First-principles data

HISS gives an O vacancy in amorphous In-Ga-Zn oxide (In:Ga:Zn = 2:1:2) (27 sampled sites that can trap electrons, Fermi level at the conduction band minimum) (remark: a learned potential made the glass; not checked against measurements) a fraction of sites for which q = 0 is the stable charge state of 33 %.
DD-PBE0 gives O-vacancy defect in a-In-Ga-Zn-O of metal composition In:Ga:Zn = 2:1:1 (atomic) (32 sites able to capture electrons sampled, EF − E_CBM = 0) (remark: a learned potential made the glass; not checked against measurements) a fraction of sites for which q = 0 is the stable charge state of 53 % and a fraction of sites for which q = +2 is the stable charge state of 47 %.